First-principles data

At the HSE06 hybrid DFT level, MnZn4Cd2 (space group I4/mmm) (remark: not the ground state) shows a theoretical band gap E_g of 0.00 eV.
According to HSE06 hybrid DFT, Ti3Pt2NiSi3 (space group P3m1) (-1% uniaxial strain along [11-20]) has a theoretical band gap E_g of 1.30 eV.